Task: estimate the r²SCAN+U result for KNiFeP2O8 (P2_1/c, No. 14).
Answer: net magnetic moment 0.2 μB/atom

Task: estimate the r²SCAN shifted to the HSE06 gap result for NaYIn4S8 (R3m).
Answer: refractive index at 589 nm (across c) 2.67 and refractive index at 589 nm (along c) 2.70

Task: estimate the DFT-r2SCAN result for CoIr2 (Cmcm).
Answer: states at Fermi level with spin-orbit coupling 0.82 per eV per atom and cohesive energy with spin-orbit coupling 5.78 eV/atom

Q: What does DFT-r2SCAN give for Al2Ga2MgLa (P-3m1, No. 164)?
A: The volume is 21 Å³/atom.